Calculated properties

| formula | case | method | remark | reaction energy before product desorption, relative to the separated reactants, with the surface annealed [eV] |
|---|---|---|---|---|
| clean NiAl(110) surface | reaction Ru(tmm)(CO)3 → C7H5O3Ru* + H* (by C-H scission; Ru(tmm)(CO)3 = tricarbonyl(trimethylenemethane)ruthenium), cell footprint 0.92 nm² | rev-vdW-DF2//r2SCAN+rVV10 | not checked against measurements | -0.85 |